Simulation summary

Crystal, Space group, Functional, Result
W2Cu, Fm-3m, EAM (force field), average volume per atom 17 Å3/atom
Ba2RuSnO6, P4/mmm, PBE, net magnetic moment μ 0.2 μB/atom